breakdown of Al(CH3)2Cl already adsorbed on cobalt (0001) into Al(CH3)Cl* and CH3*
functional: harmonic transition-state theory on r2SCAN+rVV10//rev-vdW-DF2
remark: the same calculation in rev-vdW-DF2 missed its lab check on barriers; it probably has a faster way to split; only an estimate, as no saddle converged; a reactant or product has no intact minimum
log10 of the reverse rate constant in s⁻¹ at 300 °C, per site at unit coverages: -2.1